Computed values

Formula, Space group, System, Functional, Remark, Surface energy γ [J/m2]
CaZn2Sb2, P-3m1, (0001) face, r²SCAN, -, 0.3
MgCd7In16Br32, C2/m, (22-1) surface, r²SCAN, -, 0.1
YBO3, Pnma, (1 0 0) face, r²SCAN+rVV10, -, 1.0
Zn2WO4, C2/c, (24-1) surface, r²SCAN, -, 0.4
half-Heusler LiMgSb, F-43m, (110) surface, r²SCAN+rVV10, -, 0.7
β-Mo2N, -, (0 0 1) face, r²SCAN, -, 2.0
Rh16HfW7O48, Fmmm, (0 1 0) face, r²SCAN, -, 1.2
Pd7B3, P63mc, (30-31) face, r²SCAN, -, 1.7
CaPd2Cu3, P6/mmm, (11-20) face, r²SCAN, -, 1.4
ScNiCu, Imma, "(1 2 1) face, ISPIN = 1", r²SCAN, -, 1.8
BaMgO2, R-3m, (11-23) face, r²SCAN, -, 0.0
K2ZnSiTe4, I-42m, (2 0 1) face, r²SCAN, -, 0.3
Ruddlesden–Popper Sr4V3O10, -, (0 0 1) face, r²SCAN, -, 0.7
Zn2Sn2SbP3, C2, (3 1 -1) face, r²SCAN, may be polar, 0.7
D8m W5Si3, -, (0 0 1) face, r²SCAN+rVV10, -, 2.8
In4SbTe3, I4/mmm, (105) surface, r²SCAN+rVV10, -, 0.5
TaCo2Al5, I4/mmm, "(114) surface, no spin", r²SCAN, -, 2.0
maslovite (BiPtTe), -, (1 0 0) face, r²SCAN, -, 0.4
Fe8PdGa7Te8O48, C2, (1 1 1) face, r²SCAN, -, 1.0
Y6MnBi2, P-62m, (21-30) surface, r²SCAN, -, 0.9
ScAlCO, R-3m, (01-15) surface, r²SCAN, -, 1.7
CaSnSe2, R-3m, (0001) face, r²SCAN, may be polar, 1.6
InAsSe, Cmcm, (1 7 0) face, r²SCAN+rVV10, -, 0.1
NbAs, P-6m2, (10-11) face, r²SCAN, -, 1.9
YRu2CP, Cmcm, (1 1 2) face, r²SCAN+rVV10, -, 1.9
Sr24Hf5SbO36, P-3, (10-10) face, r²SCAN, perhaps lowered by a distortion, 1.0
BiTeSe4, P2/m, (1 1 -2) face, r²SCAN+rVV10, perhaps lowered by a distortion, 0.2
Cd3V2O8, P21, (10-1) surface, r²SCAN, -, 0.7
TiSn4O10, P-421m, (2 1 0) face, r²SCAN, -, 1.5
Y3Fe2Ru4, P-1, (1 1 1) face, r²SCAN+rVV10, -, 2.2
MgHf2N3, P-3m1, (10-13) face, r²SCAN, -, 1.6
Mg3Rh4As, Im-3m, (3 1 0) face, r²SCAN, -, 1.8